Al3Ga2In3N8 (space group Pm)
functional: SCAN
average volume per atom: 12.4 Å3/atom

TiHfPb2O6 (space group P4mm)
functional: DFT (r2SCAN)
remark: without LO-TO splitting
maximum zone-center phonon frequency (no LO-TO splitting): 778 1/cm

NbReS2Se2 (space group P3m1)
functional: DFT (LDA)
density of states within about 0.2 eV of the Fermi energy: 0.745 states/eV per atom
largest local magnetic moment (spin contribution): 0.000 Bohr magnetons

Co6HfGe4Si2 (space group P-6m2)
functional: LDA (VWN)
density of states within about 0.4 eV of the Fermi energy: 0.677 states/eV per atom